DFT results

At the HSE06 level, chalcopyrite magnesium silicon arsenide shows a lattice thermal conductivity in its best direction at 300 K by the Boltzmann equation in HSE06 of 19.98 W/(m K) and a rise in the lattice thermal conductivity in HSE06 at 300 K with one isotope of each element of 1.17 %.
At the r2SCAN+DMFT at 600 K with a fixed double counting, paramagnetic, with an assumed rate for phonons level, Sc2ZrCo9 (R-3m) (remark: with mostly assumed scattering) shows a resistivity at 600 K by DMFT of 72 μΩ cm.
At the r2SCAN level, orthorhombic HfPd$_{5}$ (Cmmm) shows a net moment of 0.0 μB per atom.
At the Boltzmann equation in r2SCAN+U level, monoclinic CrMoO$_{4}$ (C2/m) shows a share of the lattice thermal conductivity that is tunnelling between modes at 300 K by the Boltzmann equation in r2SCAN+U of 1.65 % and a mean width of the phonons, as a share of their frequency, at 300 K by the Boltzmann equation in r2SCAN+U of 1.00 %.
At the r2SCAN level, BaMg5Au2 (Immm) shows a ratio of the second-greatest to the greatest of the three principal plasma energies of 0.79, a share of sunlight that a flat surface absorbs of 27 %, a transmittance of daylight through a film 10 nm thick of 33 %, a plasmonic quality −ε1/ε2 at 633 nm of 1.05, a reflectance at 633 nm of 73 % and a contrast of the reflectance between polarisations at 633 nm of 9 points.
At the r2SCAN with the gap of HSE06, with independent particles level, trigonal tin(IV) oxide (SnO$_{2}$) (P3$_{1}$21) shows a highest principal long-wave refractive index of 1.83 and an energy of the single oscillator that stands for its dispersion of 7.8 eV.
At the linear response in r2SCAN level, Li4ScPd3 (Immm) shows an electron-phonon coupling λ of 0.29.
At the HSE06 level, tetragonal GaO$_{7}$SbSr$_{3}$ (I4mm) shows an energy of formation of -2.3 eV per atom.
At the r2SCAN level, tetragonal Cu$_{4}$FePd$_{15}$ (P4/mmm) shows a density of 11.15 g/cm³, an energy above competing phases of 16 meV/atom, a cohesive energy of 4.17 eV/atom and a states at Fermi level of 0.97 per eV per atom.
At the HSEsol level, half-Heusler PtSnZr shows a net moment of 0.0 μB per atom.
At the r2SCAN level, the (110) face of tetragonal Au$_{5}$Pd$_{4}$ (I4/mmm) shows a surface energy of 1.3 J/m².
According to an independent-particle absorption spectrum (r2SCAN, shifted to HSE06's gap), monoclinic Cu$_{2}$MgSeSiTe$_{3}$ (Cm) has a computed height of the onset of absorption above the band gap of 0.16 eV, a birefringence at 589 nm of 0.259 and a refractive index at 589 nm of 3.37.